Calculated properties

## reaction Ti(N(CH3)2)2Cl2* → Ti(CH3NCH2)(N(CH3)2)Cl2* + H* on Al-terminated γ-TiAl(110) precovered with 6.6 H per nm², periodic surface cell of 1.37 square nanometres
RPBE//rev-vdW-DF2 results
remark: the layer rearranges into a lower form than its reference; the layer has a lower arrangement that the search missed; counts from the reactant's rearranged layer; the top may be too high, as its layer is in a higher form than the reactant's
activation barrier relative to the adsorbed reactant: 1.76 eV

## elementary step RuCl2(CO)3* → RuCl(CO)3* + Cl* on Al-covered Ru(0001) with 13.8 preadsorbed Al atoms per nm², periodic surface cell of 1.02 square nanometres
RPBE//rev-vdW-DF2 results
remark: an adsorbed state may be short-lived; it may split as it lands
activation barrier relative to the adsorbed reactant: 0.06 eV

## Ta(CH3O)5(NH3)* → Ta(CH3O)5* + NH3* on the N-terminated ε-TaN(10-11) surface
rev-vdW-DF2 results
remark: this method missed its lab check
activation barrier relative to the adsorbed reactant: 0.20 eV

## reaction Al(CH3CH(CH2)CH3)3Cl* → Al(CH3CH(CH2)CH3)2Cl* + CH3CH(CH2)CH3* on Al/Cu-terminated θ-CuAl2(101)
rev-vdW-DF2 results
remark: this method missed its lab check
activation barrier relative to the adsorbed reactant: 0.24 eV

## reaction Sc(MeCp)3* → Sc(cyclo[C(CH2)CHCHCHCH])(MeCp)2* + H* on Sc/Si-terminated ScSi(010) (axes c < a < b)
r2SCAN+rVV10//rev-vdW-DF2 results
remark: the same calculation in rev-vdW-DF2 missed its lab check; an adsorbed state has a lower form, perhaps behind a barrier
activation barrier relative to the adsorbed reactant: 0.96 eV

## the reaction Al(CH3CH(CH2)CH3)3Cl* → Al(CH3CH(CH2)CH3)3* + Cl* on Al/Ru-terminated RuAl(110)
RPBE//rev-vdW-DF2 results
remark: the barrier may be too low, as DFT didn't follow the whole path
activation barrier relative to the adsorbed reactant: 0.66 eV

## the reaction Al(CH3)3I* → Al(CH3)3* + I* on Al-terminated Al3Ta(110) precovered with 8.6 C per nm², 1.4 nm² cell
r2SCAN+rVV10//rev-vdW-DF2 results
remark: the same calculation in rev-vdW-DF2 missed its lab check on clean surfaces' barriers; the surface itself rearranges; the layer rearranges into a lower form than its reference; an adsorbate has partly split; the layer has a lower arrangement that the search missed; counts from the reactant's rearranged layer; may include a further rebuilding of the surface; the saddle is mainly another motion than the bond's breaking
activation barrier relative to the adsorbed reactant: 0.13 eV

## the reaction Al(N(CH3)2)Cl2* → AlCl2* + N(CH3)2* on Al/Cu-terminated η2-CuAl(001) (axes b < c < a)
optB88-vdW//rev-vdW-DF2 results
remark: the same calculation in rev-vdW-DF2 missed its lab check
activation barrier relative to the adsorbed reactant: 1.24 eV
ETS relative to the gas-phase reactant: -1.50 eV

## acac loss from adsorbed AlH2(acac), giving AlH2* + acac*, on Pt(111), acac: acetylacetonate
r2SCAN+rVV10//rev-vdW-DF2 results
remark: the same calculation in rev-vdW-DF2 missed its lab check; the path may rise further; only an estimate, as no saddle converged; further bonds break past the saddle
activation barrier relative to the adsorbed reactant: 0.08 eV
ETS relative to the gas-phase reactant: -0.54 eV

## reaction SiHCl3* → SiCl3* + H* on Si-terminated IrSi(011) (axes b < a < c) precovered with 3.8 PF3 per nm², periodic surface cell of 1.57 square nanometres
rev-vdW-DF2 results
remark: this method missed its lab check on clean surfaces' barriers
activation barrier relative to the adsorbed reactant: 0.34 eV
ETS relative to the gas-phase reactant: -0.01 eV
coverage-induced shift of the transition-state energy from its clean-surface value, both relative to the gas phase: 0.43 eV

## reaction MoCp(CO)(NO)* → MoCp(NO)* + CO* on Mo(321)
r2SCAN+rVV10//rev-vdW-DF2 results
remark: the same calculation in rev-vdW-DF2 missed its lab check
activation barrier relative to the adsorbed reactant: 0.69 eV

## SiClN(C(CH3)(NCH3))(CH3)* → SiN(C(CH3)(NCH3))(CH3)* + Cl* step on NiSi(010) (Ni/Si termination, axes b < a < c)
RPBE//rev-vdW-DF2 results
activation barrier relative to the adsorbed reactant: 0.24 eV

## bond scission in CH3CH2CH2CH2* yielding CH3CH2CH2CH* + H* on Si-terminated TiSi(210) (axes chosen so that b < c < a)
optB88-vdW//rev-vdW-DF2 results
remark: the same calculation in rev-vdW-DF2 missed its lab check; the barrier may be too low, as DFT didn't follow the whole path
activation barrier relative to the adsorbed reactant: 0.78 eV

## splitting of surface-bound Si3H8 into adsorbed SiH3SiH2SiH2 and one hydrogen adatom on the silicon-terminated (10-12) face of TaSi2 precovered with 15.7 fluorine atoms per square nanometer, periodic surface cell of 1.53 square nanometres
RPBE//rev-vdW-DF2 results
remark: the surface itself rearranges; the layer rearranges into a lower form than its reference; an adsorbed state may be short-lived; it may split as it lands; the layer has a lower arrangement that the search missed; counts from the reactant's rearranged layer; the search may have missed a lower arrangement of the layer; may include a further rebuilding of the surface; the reactant is unbound in this method, so this means little
activation barrier relative to the adsorbed reactant: 1.12 eV

## reaction Zr(C2H5)CpCl2* → ZrCpCl2* + C2H5* on Al-terminated D023-ZrAl3(110)
rev-vdW-DF2 results
remark: this method missed its lab check; a bond is so stretched that an adsorbate may be little more than its pieces
activation barrier relative to the adsorbed reactant: 0.02 eV

## the reaction SiH3N(CH3)2* → SiH2N(CH3)2* + H* on Si-terminated C54-TiSi2(111) precovered with 10.3 Cl per nm², 1.36 nm² cell
RPBE//rev-vdW-DF2 results
remark: the surface itself rearranges; the layer rearranges into a lower form than its reference; it may split as it lands; the layer has a lower arrangement that the search missed; counts from the reactant's rearranged layer; the top may be too high, as its layer is in a higher form than the reactant's; may include a further rebuilding of the surface; the reactant is unbound in this method, so this means little
activation barrier relative to the adsorbed reactant: 2.18 eV

## the reaction AlF2I* → AlF2* + I* on Al-terminated Ni2Al3(10-11)
rev-vdW-DF2 results
remark: this method missed its lab check
activation barrier relative to the adsorbed reactant: 0.26 eV
ETS relative to the gas-phase reactant: -2.44 eV

## the reaction HfCp2(NH)Cl2* → HfCp2Cl2* + NH* on Hf/N-terminated HfN(100)
optB88-vdW//rev-vdW-DF2 results
remark: the same calculation in rev-vdW-DF2 missed its lab check; only an estimate, as no saddle converged
activation barrier relative to the adsorbed reactant: 2.82 eV

## dissociation of adsorbed Mo(NH2)(PF3)4 into adsorbed Mo(NH)(PF3)4 and H on Mo/N-terminated β-Mo2N(001)
r2SCAN+rVV10//rev-vdW-DF2 results
remark: the same calculation in rev-vdW-DF2 missed its lab check
activation barrier relative to the adsorbed reactant: 1.19 eV

## surface reaction Zn(C2H5)2(ads) → Zn(C2H5)(ads) + C2H5(ads) on Rh(111) at an initial C2H5 coverage of 5.0 nm⁻², periodic surface cell of 1.01 square nanometres
RPBE//rev-vdW-DF2 results
remark: an adsorbed state may be short-lived; only a state on top of the layer, and a chemisorbed one may have been missed; the saddle has no imaginary mode on a rigid slab; getting through the layer probably has a higher barrier; the saddle is mainly another motion than the bond's breaking; the reactant is unbound in this method, so this means little
activation barrier relative to the adsorbed reactant: 1.33 eV

## bond scission in Si2H6* yielding SiH3SiH2* + H* on Si-terminated HfSi(210) (axes chosen so that b < c < a)
rev-vdW-DF2 results
remark: this method missed its lab check; an adsorbate has partly split
activation barrier relative to the adsorbed reactant: 0.46 eV

## splitting of adsorbed Al(C2H5)2Cp into adsorbed Al(C2H5)2 and adsorbed cyclopentadienyl on Al/Ir-terminated IrAl(110)
optB88-vdW//rev-vdW-DF2 results
remark: the same calculation in rev-vdW-DF2 missed its lab check; an adsorbate's ring lies on the surface, and has nearly left its metal
activation barrier relative to the adsorbed reactant: 0.61 eV

## CH2OH* → CH2* + OH* step on the Si-terminated ZrSi2(021) slab (bulk axes ordered c < a < b)
r2SCAN+rVV10//rev-vdW-DF2 results
remark: the same calculation in rev-vdW-DF2 missed its lab check
activation barrier relative to the adsorbed reactant: 1.16 eV

## the reaction Ir(MeCp)(chd)* → Ir(MeCp)* + chd* on Ir(111) precovered with 5.6 CO per nm², 1.61 nm² cell, chd: 1,3-cyclohexadiene
r2SCAN+rVV10//rev-vdW-DF2 results
remark: the same calculation in rev-vdW-DF2 missed its lab check on clean surfaces' barriers; includes a transfer of charge that depends on the cell, and is probably overstated; DFT didn't follow the whole path
activation barrier relative to the adsorbed reactant: 0.61 eV

## reaction SiH3CH3* → CH3* + SiH3* on Ru/Si-terminated CsCl-type RuSi(110) precovered with 3.1 PF3 per nm², periodic surface cell of 0.97 square nanometres
r2SCAN+rVV10//rev-vdW-DF2 results
remark: the same calculation in rev-vdW-DF2 missed its lab check on clean surfaces' barriers; it may split as it lands; the surface itself rearranges
activation barrier relative to the adsorbed reactant: 1.18 eV

## the reaction Al(CH3)2Cl* → Al(CH3)2* + Cl* on Al/Ni-terminated NiAl(110) precovered with 22.4 Ni per nm², 0.94 nm² cell
rev-vdW-DF2 results
remark: this method missed its lab check on clean surfaces' barriers; the surface itself rearranges; the program warned about an electronic state; the layer rearranges into a higher form than its reference, and a lower one may exist
activation barrier relative to the adsorbed reactant: 0.39 eV

## reaction NiCp(NO)* → Ni(NO)* + (Cp)* on Ni-terminated δ-Ni2Si(100) (axes b < a < c) precovered with 3.8 Cl per nm², periodic surface cell of 1.05 square nanometres
RPBE//rev-vdW-DF2 results
remark: the layer rearranges into a higher form than its reference, and a lower one may exist; an adsorbate's ring lies on the surface, and has nearly left its metal; the barrier may be too high, as the path starts above the reactants' lowest state
activation barrier relative to the adsorbed reactant: 1.03 eV

## Rh(CH2CHCH2)(CO)2* → Rh(CH2CHCH2)(CO)* + CO* on the (110) face of RhAl, Al/Rh-terminated, with 4.0 Al(CH3) nm⁻² preadsorbed, periodic surface cell of 1.01 square nanometres
rev-vdW-DF2 results
remark: this method missed its lab check on clean surfaces' barriers; an adsorbed state may be short-lived
activation barrier relative to the adsorbed reactant: 0.09 eV

## the reaction SiIOH* → SiOH* + I* on Mo/Si-terminated tetragonal MoSi2(110)
rev-vdW-DF2 results
remark: this method missed its lab check; the saddle has no imaginary mode on a rigid slab
activation barrier relative to the adsorbed reactant: 0.00 eV

## SiH3CH3(ads) → CH3(ads) + SiH3(ads) on Si-terminated WSi2(112) (tetragonal phase) precovered with 6.4×10¹⁴ Br atoms/cm², periodic surface cell of 1.24 square nanometres
rev-vdW-DF2 results
remark: this method missed its lab check on clean surfaces' barriers; the surface itself rearranges; the layer has a lower arrangement that the search missed; the layer rearranges into a higher form than its reference, and a lower one may exist; only an estimate, as no saddle converged
activation barrier relative to the adsorbed reactant: 2.42 eV

## the reaction Si(CH3)3(N(C(CH3)(NCH3))(CH3))* → Me-amd* + Si(CH3)3* on Ni(111), Me-amd: N,N'-dimethylacetamidinate
optB88-vdW//rev-vdW-DF2 results
remark: the same calculation in rev-vdW-DF2 missed its lab check
activation barrier relative to the adsorbed reactant: 0.98 eV
ETS relative to the gas-phase reactant: -0.57 eV